* bare Mo(110), MoO2Cl2 adsorbed on a full inhibitor layer of benzoic acid (bound by PhCOOH → C7H5O2* + ½ H2; 2.0 per nm²), 1.54 nm² cell: r2SCAN+rVV10 (remark: not checked against measurements) adsorption energy of the intact molecule, negative when bound -2.49 eV
* bare W(110), (cyclopentadienyl)trimethoxohafnium adsorbed on a full inhibitor layer of butanethiol (bound by BuSH → C4H9S* + ½ H2; 6.1 per nm²), less one molecule per cell,, 1.48 nm² cell: rev-vdW-DF2//r2SCAN+rVV10 (remark: not checked against measurements; the reference layer relaxed to a lower form) adsorption energy of the intact molecule, negative when bound -0.64 eV
* amorphous InGaZnO4 with 6.9 OH per 100 Å² of surface, methoxo(methyl)bis(methylcyclopentadienyl)hafnium adsorbed, A = 1.16 nm² per cell: ωB97M-V//r2SCAN+rVV10 (remark: not checked against measurements; one patch of a glass that a learned potential made; the slab has a lower form) adsorption energy of the intact molecule, negative when bound -1.69 eV
* clean (100)-oriented TiN surface, MoO2Cl2 adsorbed on a full inhibitor layer of butylamine (bound by BuNH2 → C4H10N* + ½ H2; 5.6 per nm²), less one molecule per cell,, A = 1.78 nm² per cell: rev-vdW-DF2//r2SCAN+rVV10 (remark: not checked against measurements) adsorption energy of the intact molecule, negative when bound -4.22 eV
* clean copper (111) surface, HfCl4 adsorbed on a full inhibitor layer of octylphosphonic acid (bound by OctPO3H2 → PC8H18O3* + ½ H2; 5.4 per nm²), less one molecule per cell,, A = 1.48 nm² per cell: rev-vdW-DF2//r2SCAN+rVV10 (remark: not checked against measurements; the reference layer relaxed to a lower form) adsorption energy of the intact molecule, negative when bound -0.30 eV
* native oxide of Co metal (wurtzite CoO(0001) model, 5.7 bridging OH groups per nm²), tricarbonyl(trimethylenemethane)ruthenium adsorbed on a full inhibitor layer of aniline (bound by aniline + OH* → C6H6N* + H2O; 3.6 per nm²), less one molecule per cell,, A = 1.40 nm² per cell: r2SCAN+rVV10 (remark: not checked against measurements) adsorption energy of the intact molecule, negative when bound -0.69 eV
* amorphous SiO2 with 4.1 OH per 100 Å² of surface, tetrakis(dimethylamido)hafnium adsorbed on a full inhibitor layer of octylphosphonic acid (bound by OctPO3H2 + OH* → PC8H18O3* + H2O; 4.1 per nm²), less one molecule per cell,, A = 1.45 nm² per cell: r2SCAN+rVV10 (remark: not checked against measurements; one patch of a glass that a learned potential made; the reference layer relaxed to a lower form; the slab has a lower form) adsorption energy of the intact molecule, negative when bound -0.85 eV
* amorphous WO3 with 4.1 OH per nm² (a model of tungsten's native oxide), carrying the product of O-H* + Ru(dmbd)(CO)3 → O-Ru(CO)3(dmbd·H)*, H2 adsorbed, A = 1.46 nm² per cell: optB88-vdW//r2SCAN+rVV10 (remark: not checked against measurements; one patch of a glass that a learned potential made) adsorption energy of the intact molecule, negative when bound -0.16 eV